First-principles data

rev-vdW-DF2 gives Hf(MeCp)2Me(OMe) adsorbed on Ru(0001), with a quarter layer of O in hcp hollows (2×2) (not dissociated, surface concentration 0.57E14 cm-2) (remark: at best metastable, as a reacted form is lower in r2SCAN+rVV10) a shortest Hf_ads–O_surf bond distance of 2.22 Å.

r2SCAN+rVV10 predicts that Hf(OMe)4 adsorbed on TiN(111), with a full layer of O in the places of the next N (not dissociated, surface concentration 1.08E14 cm-2) (remark: an idealized termination; at best metastable, as a reacted form is lower in r2SCAN+rVV10; a bond of the surface opens) has a shortest Hf_ads–O_surf bond distance of 2.32 Å, a shortest O_ads–Ti_surf bond distance of 1.87 Å, a maximum adsorption-induced Hf–O bond length change of 0.308 Å and a maximum adsorption-induced C–O bond length change of 0.043 Å.

r2SCAN+rVV10 predicts that the HfCl4 adsorption complex on an amorphous SiO2 surface carrying Si-CH3 groups (4.1 groups/nm²) (not dissociated, surface concentration 0.69E14 cm-2) (remark: one small patch, and a learned potential made the glass; at best metastable, as a reacted form is lower in r2SCAN+rVV10) has a shortest Hf_ads–O_surf bond distance of 2.35 Å and a maximum adsorption-induced Hf–Cl bond length change of 0.096 Å.

rev-vdW-DF2 gives Hf(NMe2)4 adsorbed on W(110), with half a layer of O in threefold hollows (2×1) (not dissociated, surface concentration 0.88E14 cm-2) (remark: partly dissociated, with a bond stretched by over 18%; at best metastable, as a reacted form is lower in r2SCAN+rVV10) a shortest Hf_ads–O_surf bond distance of 2.21 Å.

rev-vdW-DF2 predicts that HfCp(NMe2)3 adsorbed on Mo(110), with half a layer of O in threefold hollows (2×1) (coverage 0.89 per nm², intact) (remark: at best metastable, as a reacted form is lower in r2SCAN+rVV10) has a shortest Hf_ads–O_surf bond distance of 2.19 Å.